Calculated properties

formula; space group; case; functional; remark; result
corundum (Al2O3); -; substitutional sodium impurity at the aluminum site, charge +1, spin 3/2, about C3 symmetry; DD-PBE0 on HSE06 geometries; the ground state is unsure; "combined contribution of all aluminum atoms to the net spin magnetisation -0.05 electrons; combined contribution of all sodium atoms to the net spin magnetisation 0.04 electrons; combined contribution of all oxygen atoms to the net spin magnetisation 3.00 electrons"
baddeleyite (ZrO2); -; complex formed by a substitutional nitrogen impurity at the oxygen site and a substitutional nitrogen impurity at the oxygen site, charge +2, spin 1, on the O site with 3 Zr at a mean 2.09 Å and the O site with 3 Zr at a mean 2.09 Å, about C1 symmetry, nucleus: Zr with 5 O at 2.03 to 2.17 Å and 2 N at 2.23 to 2.38 Å, 2.23 Å from the atom with the most spin; HSE06 hybrid DFT; "the ground state is unsure; the isotropic part is numerically unsure by about 3 MHz; the isotropic part lacks core polarization"; "⁹¹Zr hyperfine interaction tensor eigenvalue closest to zero 4.06 MHz; A(⁹¹Zr) principal value (middle in magnitude) 18.7 MHz; A(⁹¹Zr) principal value (largest in magnitude) 19.9 MHz"
SiO2 on Si0.75Ge0.25(001) strained to Si; -; "O atom (bonded to 2 Si at 1.62 to 1.66 Å with an angle of 129°; 5.2 Å from the defect's centre; 0.8 Å into the amorphous SiO2 from the interface) at interstitial H (charge 0; spin moment 1 μB; 0.9 Å into the amorphous SiO2 from the interface) in a stack"; HSE06 ΔSCF; "atoms' shifts narrowly missed their lab check; one small model of the interface; the alloy is an ordered stand-in; the mean of any spin-split line"; O 1s core-level shift relative to the same atom in the defect-free structure -0.05 eV
Si3 Ti5; P63/mcm; vacancy-mediated migration of bismuth, on Ti's site, paired with a vacancy of Ti; PBEsol on r²SCAN geometries; the same calculation in r2SCAN missed its lab check; activation energy for diffusion with a frozen-in vacancy concentration 2.07 eV
Al1 Sb1; -; silver interstitial; HSE06 hybrid DFT; "a lower state may be missing; a charge may not be stable; this method missed its lab check on levels"; "0–0 transition energy for hole capture starting from charge state 0 1.36 eV; reorganization energy for hole capture by the q = 0 defect 0.10 eV; PL band maximum ħω_max for radiative capture of a VBM hole in charge state 0 1.26 eV; PL FWHM (300 K, hole capture, initial charge 0) 0.17 eV"
Sn at one Si site 4.5 Å deep in the Si-terminated hexagonal MoSi2(10-11) slab; -; -; BEEF-vdW on rescaled rev-vdW-DF2 geometries; the same calculation in rev-vdW-DF2 missed its lab check on pure metals; energy change on replacing one silicon atom with tin (source: solid α-tin, sink: solid silicon) 2.20 eV
an O vacancy with added NH near the interface of amorphous SiO2 on amorphous InGaZnO4; -; 6.4 Å into the amorphous InGaZnO4 from interface 1; HISS; "one site in one model; shallow levels aren't counted; the passivant doesn't stay bonded at the defect; a nearby site is lower; a lower state of another sort isn't counted; includes a wider rearrangement of the stack; a more oxidized form may be more stable"; thermodynamically stable charge state with EF at the valence band maximum of amorphous InGaZnO4 6 e
dissociation of adsorbed SiH2I2 into adsorbed SiHI2 and adsorbed H on Ni-terminated δ-Ni2Si(100), axes ordered b < a < c, at a CH2CHCH2 precoverage of 2.9 nm⁻²; -; 1.05 nm² cell; RPBE//rev-vdW-DF2; "the layer rearranges into a higher form than its reference, and a lower one may exist; it may split as it lands; the top lies below the separated reactants or products"; activation energy (Ea) relative to the adsorbed reactant state 0.08 eV
the reaction CH3OH* → CH3* + OH* on Ru(10-15) precovered with 5.9 C2H5 per nm²; -; 1.35 nm² cell; r²SCAN+rVV10//rev-vdW-DF2; "not checked against measurements; the layer rearranges into a higher form than its reference, and a lower one may exist; the layer rearranges into a lower form than its reference; the layer has a lower arrangement that the search missed; the search may have missed a lower arrangement of the layer"; ΔrE for separately adsorbed species -0.41 eV
paraguanajuatite (Bi2Se3); -; substitutional niobium impurity at the bismuth site; DD-RSH-CAM; -; "closest niobium–selenium distance, charge state +2 2.51 Å; distance of the Nb atom from the lattice site, charge +2 0.12 Å; closest niobium–selenium distance, charge state +1 2.57 Å; distance of the Nb atom from the lattice site, charge +1 0.18 Å"
4H-SiC; P63mc; Mo on Si's site, 4H polytype, charge +1, spin 1/2, on the quasi-cubic site of Si, about Cs symmetry, nucleus: C with 3 Si at 1.89 to 1.91 Å and 1 Mo at 2.01 Å, 2.01 Å from the atom with the most spin; DD-PBE0 on HSE06 geometries; -; "¹³C isotropic hyperfine parameter a_iso -14.3 MHz; axial component b of the carbon-13 hyperfine tensor (A∥ = a + 2b) 1.93 MHz; atomic spin population (Voronoi partitioning) 0.020 electrons"
combined attack of HF and H3O⁺ on B(OH)F–OSi(OH)3 with B–O bond rupture in water (molecular model of borosilicate glass); -; 3 further explicit waters, etchant at 1 mol/L, its parts already together, associative path; ωB97M-V/SMD//B3LYP-D4; "this method missed its lab check; rough, as its top isn't a saddle"; "gas-phase electronic component of the free-energy barrier at 25 °C 29.7 kJ mol⁻¹; implicit solvation contribution to the free energy barrier at 25 °C 10.4 kJ mol⁻¹; zero-point vibrational energy (ZPVE) contribution to the Gibbs energy of activation at 25 °C 0.0 kJ mol⁻¹; thermal enthalpy term ΔH‡_therm of the Gibbs energy of activation at 25 °C -1.9 kJ mol⁻¹; −TΔS‡ at 25 °C 4.6 kJ mol⁻¹"